Calculated properties

HSE run on TiCo2Al3 (P4/mmm), Ge substituting for Al (8-fold site), 1 in 12 finished: density of electronic states g(E) within roughly 0.4 eV on either side of the Fermi level = 0.312 states/eV per atom
SCAN0 run on monoclinic molybdenum oxytrichloride (C2), neutral O vacancy (V_O), 30-atom host supercell (remark: doubtful) finished: calculated largest spacing between adjacent energy levels near the Fermi level = 2.191 eV